DFT results

- barium telluride in P63/mmc, no. 194: r2SCAN+rVV10 theoretical lowest direct energy gap with spin–orbit effects 1.84 eV
- BiCa3Sb in Pmmn, no. 59: r2SCAN+rVV10 theoretical lowest direct energy gap with spin–orbit effects 0.73 eV
- C13H9AuCl3N in P-1, no. 2: r2SCAN+rVV10 theoretical lowest direct energy gap with spin–orbit effects 1.52 eV
- F8NaScSn2 in P-1, no. 2: r2SCAN+rVV10 theoretical lowest direct energy gap with spin–orbit effects 4.59 eV
- AsNaO4Tl2 in P21/m, no. 11: r2SCAN theoretical lowest direct energy gap with spin–orbit effects 3.13 eV
- CsKSe2SiTe in P-1, no. 2: r2SCAN+rVV10 theoretical lowest direct energy gap with spin–orbit effects 1.59 eV
- K4S4Sn in P42/nmc, no. 137: r2SCAN+rVV10 theoretical lowest direct energy gap with spin–orbit effects 2.83 eV
- Br6HfLi2 in P-31c, no. 163: r2SCAN+rVV10 theoretical lowest direct energy gap with spin–orbit effects 3.47 eV